Computed values

r2SCAN run on Sc2Ti5O13 in Cmcm finished: average volume per atom = 11.9 Å³/atom
HSE06 run on KBa5Po(BO3)3 in P63mc finished: average volume per atom = 19.9 Å³/atom
r2SCAN run on CsMg2RhSb3O11(OH) in P-1 finished: average volume per atom = 12.7 Å³/atom
r2SCAN run on CuAlP2Se6 in R3 finished: average volume per atom = 24.3 Å³/atom